Simulation summary

We ran transition-state theory on rev-vdW-DF2//r²SCAN+rVV10 on the reaction O-[C3H9Si]* + Si2Cl6 → O-Si(SiCl3)Cl2* + [C3H9Si]Cl at a full inhibitor layer of (dimethylamino)trimethylsilane (bound by SiMe3(NMe2) + H* → SiC3H9* + C2H7N; 2.8 per nm²), less one molecule per cell, on amorphous SiO₂ surface with an OH density of 4.1 nm⁻² (1.45 nm² cell, gas at 10 Pa) (remark: not checked against measurements; a higher saddle may lie on the way; one patch of a glass that a learned potential made; the slab has a lower form; with estimated vibrations) and found that its log10(r_net / s⁻¹) per site at 250 °C, competing reactions neglected is -20.3, its log10(r_net / s⁻¹) per site at 400 °C, competing reactions neglected is -16.1 and its log10(r_net / s⁻¹) per site at 550 °C, competing reactions neglected is -13.4.
We ran transition-state theory on HSE06-D3(BJ)//r²SCAN+rVV10 on the reaction N-H* + Ru(tmm)(CO)3 → N-Ru(CO)3(tmm·H)* (Ru(tmm)(CO)3 = tricarbonyl(trimethylenemethane)ruthenium) at a full inhibitor layer of acetylacetone (enol) (bound by Hacac + NH2* → C5H7O2* + NH3; 3.4 per nm²) on a-Si₃N₄ slab terminated by NH₂ (4.3 nm⁻²) and NH (4.3 nm⁻²) (1.16 nm² cell, gas at 10 Pa) (remark: not checked against measurements; from a constrained structure, not a true saddle; its edge-sharing tetrahedra may be unusually reactive; one patch of a glass that a learned potential made; the final products' energy is unknown; the slab has a lower form; with estimated vibrations) and found that its log10(r_net / s⁻¹) per site at 150 °C, competing reactions neglected is -45.5, its log10(r_net / s⁻¹) per site at 250 °C, competing reactions neglected is -36.9 and its log10(r_net / s⁻¹) per site at 350 °C, competing reactions neglected is -31.0.
We ran transition-state theory on r²SCAN+rVV10 on the reaction Si2Cl6 → Si(SiCl3)Cl2* + Cl* at a full inhibitor layer of aniline (bound by aniline → C6H6N* + ½ H2; 2.0 per nm²) on clean tungsten (110) surface (1.48 nm² cell, gas at 10 Pa) (remark: not checked against measurements; from a constrained structure, not a true saddle; other bonds change too; the product can fall back, so it assumes a further step that takes 1 s; with estimated vibrations) and found that its log10(r_net / s⁻¹) per site at 250 °C, competing reactions neglected is 0.0, its log10(r_net / s⁻¹) per site at 400 °C, competing reactions neglected is -0.1 and its log10(r_net / s⁻¹) per site at 550 °C, competing reactions neglected is -0.3.
We ran transition-state theory on ωB97M-V//r²SCAN+rVV10 on the reaction O-H* + Ti(NMe2)4 → O-Ti(NMe2)3* + HNMe2 (Ti(NMe2)4 = tetrakis(dimethylamido)titanium) on amorphous HfO₂ surface with an OH density of 6.7 nm⁻² (1.19 nm² cell, gas at 10 Pa) (remark: r2SCAN+rVV10 missed its lab check on sticking probabilities; includes a rearrangement of the surface; one patch of a glass that a learned potential made; other bonds change too) and found that its log10(r_net / s⁻¹) per site at 150 °C, competing reactions neglected is 4.2, its log10(r_net / s⁻¹) per site at 250 °C, competing reactions neglected is 4.2, its log10(r_net / s⁻¹) per site at 350 °C, competing reactions neglected is 4.1 and its log10(r_net / s⁻¹) per site at 450 °C, competing reactions neglected is 3.9.
When the reaction iPrOH → C3H7O* + H* (by C-H scission; iPrOH = isopropanol) on bare Mo(110) (1.12 nm² cell, gas at 10 Pa) is calculated with transition-state theory on optB88-vdW//r²SCAN+rVV10 (remark: r2SCAN+rVV10 missed its lab check on sticking probabilities; assumes that the H is carried off; with estimated vibrations), the log10(r_net / s⁻¹) per site at 150 °C, competing reactions neglected is 4.4, the log10(r_net / s⁻¹) per site at 250 °C, competing reactions neglected is 4.0, the log10(r_net / s⁻¹) per site at 350 °C, competing reactions neglected is 3.5 and the log10(r_net / s⁻¹) per site at 450 °C, competing reactions neglected is 3.1.
We ran transition-state theory on rev-vdW-DF2//r²SCAN+rVV10 on the reaction Hf(NMe2)4 → Hf(NMe2)3* + NMe2* (Hf(NMe2)4 = tetrakis(dimethylamido)hafnium) at a full inhibitor layer of benzaldehyde (bound by benzaldehyde → C7H5O* + ½ H2; 2.5 per nm²) on clean ruthenium (0001) surface (1.57 nm² cell, gas at 10 Pa) (remark: not checked against measurements; an unconfirmed saddle; the inhibitors move aside, over an unknown barrier; the product can fall back, so it assumes a further step that takes 1 s; with estimated vibrations) and found that its log10(r_net / s⁻¹) per site at 150 °C, competing reactions neglected is -23.1, its log10(r_net / s⁻¹) per site at 250 °C, competing reactions neglected is -22.0 and its log10(r_net / s⁻¹) per site at 350 °C, competing reactions neglected is -21.7.
When the reaction C3H9OSi* + H2 → C3H10OSi + H* at a full inhibitor layer of (dimethylamino)trimethylsilane (bound by SiMe3(NMe2) + H* → SiC3H9* + C2H7N; 2.8 per nm²) on Cu₂O(100) with 5.6 bridging OH/nm² (model of native copper oxide) (1.43 nm² cell, gas at 10 Pa) is calculated with transition-state theory on HSE06-D3(BJ)//r²SCAN+rVV10 (remark: r2SCAN+rVV10 missed its lab check on layers' densities and losses; a higher saddle may lie on the way), the log10(r_net / s⁻¹) per site at 150 °C, competing reactions neglected is -8.2, the log10(r_net / s⁻¹) per site at 250 °C, competing reactions neglected is -6.0, the log10(r_net / s⁻¹) per site at 350 °C, competing reactions neglected is -4.5 and the log10(r_net / s⁻¹) per site at 450 °C, competing reactions neglected is -3.5.
When the reaction MoCl5 → MoCl4* + Cl* at a full inhibitor layer of thiophene (bound by thiophene → C4H3S* + ½ H2; 3.9 per nm²) on bare TiN(100) (1.78 nm² cell, gas at 10 Pa) is calculated with transition-state theory on rev-vdW-DF2//r²SCAN+rVV10 (remark: not checked against measurements; no saddle was found; the product can fall back, so it assumes a further step that takes 1 s; the products lie above the transition state; with estimated vibrations), the log10(r_net / s⁻¹) per site at 250 °C, competing reactions neglected is -7.0, the log10(r_net / s⁻¹) per site at 400 °C, competing reactions neglected is -5.6 and the log10(r_net / s⁻¹) per site at 550 °C, competing reactions neglected is -7.0.
When the reaction [C6H6N]* + HfCpCl3 → Cl* + [C6H6N]Hf(C5H5)Cl2 (HfCpCl3 = trichloro(cyclopentadienyl)hafnium) at a full inhibitor layer of aniline (bound by aniline → C6H6N* + ½ H2; 5.4 per nm²) on clean copper (111) surface (1.48 nm² cell, gas at 10 Pa) is calculated with transition-state theory on optB88-vdW//r²SCAN+rVV10 (remark: not checked against measurements; a surface atom is drawn up, over an unknown barrier; an inhibitor lifts off the surface, over an unknown barrier; from a constrained structure, not a true saddle; includes a rearrangement of the surface; the separated products may be too high; the top may be a constrained point on the way into the layer; the true top may be higher; with estimated vibrations), the log10(r_net / s⁻¹) per site at 150 °C, competing reactions neglected is -12.6, the log10(r_net / s⁻¹) per site at 250 °C, competing reactions neglected is -9.6 and the log10(r_net / s⁻¹) per site at 350 °C, competing reactions neglected is -8.0.
We ran transition-state theory on rev-vdW-DF2//r²SCAN+rVV10 on the reaction [C4H9O3P]H* + Hf(NMe2)4 → [C4H9O3P]Hf(NMe2)3* + HNMe2 (Hf(NMe2)4 = tetrakis(dimethylamido)hafnium) at a full inhibitor layer of butylphosphonic acid (bound by BuPO3H2 + OH* → PC4H10O3* + H2O; 5.4 per nm²), less one molecule per cell, on amorphous Al₂O₃ surface with an OH density of 7.2 nm⁻² (1.11 nm² cell, gas at 10 Pa) (remark: not checked against measurements; an upper limit; one patch of a glass that a learned potential made; the reference layer relaxed to a lower form; the slab has a lower form; with estimated vibrations) and found that its log10(r_net / s⁻¹) per site at 150 °C, competing reactions neglected is 4.1, its log10(r_net / s⁻¹) per site at 250 °C, competing reactions neglected is 4.1 and its log10(r_net / s⁻¹) per site at 350 °C, competing reactions neglected is 4.0.
We ran transition-state theory on r²SCAN+rVV10 on the reaction C6H11O* + H2O → C6H12O + OH* at a full inhibitor layer of 3-hexyne (bound by hexyne + H* → C6H11*; 2.7 per nm²) on amorphous TiO₂ surface with an OH density of 4.1 nm⁻² (1.46 nm² cell, gas at 10 Pa) (remark: this method missed its lab check on layers' densities and losses; one patch of a glass that a learned potential made; the loss may only thin the layer) and found that its log10(r_net / s⁻¹) per site at 150 °C, competing reactions neglected is 0.3, its log10(r_net / s⁻¹) per site at 250 °C, competing reactions neglected is 0.3, its log10(r_net / s⁻¹) per site at 350 °C, competing reactions neglected is 0.4 and its log10(r_net / s⁻¹) per site at 450 °C, competing reactions neglected is 0.4.
When the reaction O-H* + Ru(tmm)(CO)3 → O-Ru(CO)3(tmm·H)* (Ru(tmm)(CO)3 = tricarbonyl(trimethylenemethane)ruthenium) at a full inhibitor layer of butylphosphonic acid (bound by BuPO3H2 + OH* → PC4H10O3* + H2O; 4.5 per nm²), less one molecule per cell, on hydroxylated ZrO₂(1̄11) in the monoclinic phase, with 4.5 bridging OH/nm² (1.33 nm² cell, gas at 10 Pa) is calculated with transition-state theory on optB88-vdW//r²SCAN+rVV10 (remark: not checked against measurements; a higher saddle may lie on the way; from a constrained structure, not a true saddle; the product can fall back, so it assumes a further step that takes 1 s; the reference layer relaxed to a lower form; the true top may be higher; with estimated vibrations), the log10(r_net / s⁻¹) per site at 150 °C, competing reactions neglected is -34.0, the log10(r_net / s⁻¹) per site at 250 °C, competing reactions neglected is -30.1 and the log10(r_net / s⁻¹) per site at 350 °C, competing reactions neglected is -27.4.